ωB97M-V//r2SCAN+rVV10 gives the reaction Zr(HCOO)4* → Zr vacancy + Zr(HCOO)4(g) at a top Zr atom (originally bonded to 6 F; already out on the surface, 6.4 Å from its lattice site) on surface-fluorinated monoclinic ZrO2(-111) (F coverage: 18.0 atoms/nm²) (for a reconstructed variant of the surface, lateral cell area 1.33 nm²) (remark: not checked against measurements; the last uptake includes an O atom's return to its site; the surface has many rebuilt forms, and lower ones may exist; the surface is metastable, as it has a lower form) a desorption energy of the etching product of 4.40 eV.
HSE06-D3(BJ)//r2SCAN+rVV10 gives the reaction Al(hfac)* + 2 F* → Al vacancy + AlF2(hfac)(g) at a top Al atom (originally bonded to 6 F) on (01-12) surface of α-AlF3 at its hexacoordinate site (cell area 1.92 nm²) (remark: not checked against measurements) a desorption energy of the etching product of 5.31 eV.